DFT results

With r²SCAN ΔSCF, we obtain for an O atom (neighbours Zn at 1.89 Å (which has 4 O), Zn at 1.91 Å (4 O), Zn at 2.00 Å (3 O), Zn at 2.04 Å (4 O); 3.69 Å from the defect) at an O vacancy holding one H (charge -1; as H on metal; the missing O was bonded to 1 Ga and 3 Zn; nearest metals Ga at 1.8 Å, Zn at 2.1 Å, Zn at 2.2 Å, Zn at 2.8 Å and Zn at 3.2 Å) in amorphous gallium-zinc oxide (1:2 Ga:Zn) (remark: not checked against measurements; a learned potential made the glass; metals trap two of the electrons, and in HSE06 such forms are almost never as stable as charge +1; without the cell's charged background, about 0.2 eV higher per unit of positive charge) an O 1s XPS binding energy shift vs. the mean over O atoms in the defect-free film of -0.11 eV.
Calculations on the K_Sn-V_O associate in α-tin(II) oxide [P4/nmm, No. 129] (charge +1, atom: O with 3 Sn at 2.13 to 2.18 Å and 1 K at 2.62 Å, 2.6 Å from the defect) with HSE06 ΔSCF on r²SCAN geometries (remark: such values missed their lab check) yield a change in oxygen 1s binding energy from its perfect-crystal value of -0.13 eV.